## In2AlGaN4 in P3m1, +0.8% uniaxial strain along [11-20]
PBE0@PBE results
calculated E_gap: 2.3 eV

## spinel calcium chromite, spins ferromagnetic
GGA-PBEsol results
calculated E_gap: 0.8 eV

## ordered Sn0.5Ge0.5Se2, sheet, -2.4% biaxial strain in its plane
GGA-PBE results
remark: doubtful: the gap is so narrow that the bands may be crossed or inverted
calculated E_gap: 0.1 eV

## Cu2ScAlO4 in P-3m1
GGA-PBEsol results
calculated E_gap: 1.9 eV

## In3Al2N4Sb in Cm
DFT-LDA results
calculated E_gap: 0.0 eV

## orthorhombic ZnGeN2 (zinc germanium dinitride) in #33, on the lattice of ZnSiN2
rev-vdW-DF2 results
calculated E_gap: 2.3 eV
measured: unstrained ZnGeN2 (orthorhombic, Pna21): band gap = 3.3 eV (direct)

## hexagonal WS2 (tungsten(IV) sulfide) in #194
GW (G0W0 from PBE) results
calculated E_gap: 1.4 eV
measured: band gap = 1.4 eV (2H, bulk, indirect)

## Ca2ZrSnO6 in P4/mmm, on the lattice of Pb2ZrSnO6
GW (G0W0 from PBE) results
calculated E_gap: 3.6 eV